* Al1 Ni1 Si1(011) (Ima2), spin-paired calculation: r²SCAN surface energy 1.3 J/m²
* Ni1 P1 Se3 (C2/m): r²SCAN+rVV10 free path beyond which half of the heat is carried at 300 K by the Boltzmann equation in r2SCAN 73.0 nm, share of the heat-carrying phonons' scattering that is by four-phonon collisions at 300 K by the Boltzmann equation in r2SCAN 5.7 %
* Ce1 Hf3 O8 (P1̄): HSE (remark: without LO-TO splitting) highest zone-center phonon 742 cm⁻¹
* S1 Sc3 Se3 (I4₁32), start: r²SCAN: G₀W₀@r²SCAN lifetime of electrons at 2 eV by G0W0 1.7 fs, inelastic mean free path of electrons at 2 eV by G0W0 0.2 nm, inelastic mean free path of electrons at 5 eV by G0W0 0.7 nm
* Li3MgNiO2F3 (P4/nmm): r²SCAN formation energy -2.7 eV per atom
* Se1 V1 (P6₃/mmc), temperature: 300: Boltzmann equation in the hybrid HSE06 (remark: without scattering by spins) mean lattice thermal conductivity at 300 K by the Boltzmann equation in HSE06 18.60 W/(m K), lattice thermal conductivity in its worst direction at 300 K by the Boltzmann equation in HSE06 15.99 W/(m K), ratio of the best direction's lattice thermal conductivity to the worst's at 300 K by the Boltzmann equation in HSE06 1.49
* Co1 K1 O6 Pt2 (P3̄1m), temperature: 300: Boltzmann equation in r²SCAN+U mean lattice thermal conductivity at 300 K by the Boltzmann equation in r2SCAN+U 20.86 W/(m K), lattice thermal conductivity in r2SCAN+U at 300 K in the worst direction 1.24 W/(m K), ratio of the lattice thermal conductivity in r2SCAN+U at 300 K in the best direction to that in the worst 24.6, mean width of the phonons, as a share of their frequency, in r2SCAN+U at 300 K 0.7 %, share of the lattice thermal conductivity that is tunnelling between modes at 300 K by the Boltzmann equation in r2SCAN+U 1.00 %
* wurtzite BeTe (P63mc): DD-r²SCANH with spin-orbit coupling excess of the least direct gap over the band gap by DD-r2SCANH 0.66 eV
* MgRhGa (P-3m1): r²SCAN magnetic moment 0.0 μB per atom
* Sn4 Sr1 Te5 (I4): HSE computed band gap 0.9 eV
* Na3SnBi2 (Cmcm): r²SCAN+rVV10 magnetic moment 0.0 μB per atom
* B3 W4 (C2/m): r²SCAN shear modulus 159 GPa, Young's modulus 412 GPa